Simulation summary

- LaScAl2O6 (Imm2, No. 44), (100) surface plane, 7.9 Å thick: PBEsol (remark: doubtful: the cell's symmetry or starting geometry may have kept it from a lower structure) CBM depth below vacuum 3.3 eV
- Cs2CuAuCl6 (I4/mmm, No. 139), (100) surface plane, 7.1 Å thick: PBEsol CBM depth below vacuum 5.0 eV
- Cs2SnHg2Te4 (C2/m), (010) surface, 9.4 Å film: WC CBM depth below vacuum 3.1 eV
- MgCd2HgTe4, slab cut parallel to the (11-20) plane, thickness: approx. 9 Å: BEEF-vdW CBM depth below vacuum 4.1 eV
- WMo2Se3Te3, neutral Se on the Te site (next to 2 Mo and 1 W) in a sheet, supercell of 27 atoms: PBEsol (remark: doubtful) CBM depth below vacuum 3.6 eV
- YNbO4 (P2/c, No. 13), (010) surface plane, 10.8 Å thick: HSEsol CBM depth below vacuum 3.4 eV
- SrBeSbH (P3m1, No. 156), (11-20) surface plane, 16.8 Å thick: HSE06 CBM depth below vacuum 2.9 eV
- TaVMo2O11 (R3m, No. 160), nanosheet, 2-layer slab: HSE06+D3 (remark: doubtful) CBM depth below vacuum 7.9 eV
- InAl4Sb5 (I-4m2, No. 119), (100) surface plane, 4.4 Å thick: rev-vdW-DF2 CBM depth below vacuum 3.9 eV
- Y4N2S2Se (C2/m, No. 12), (010) surface plane, 5.7 Å thick: r2SCAN CBM depth below vacuum 3.0 eV
- BaCdO2 (Pnma, No. 62), (001) surface plane, 17.9 Å thick: PBEsol CBM depth below vacuum 4.1 eV
- double perovskite MgLa2ZrO6, (010) surface plane, 11.5 Å thick: TM CBM depth below vacuum 2.4 eV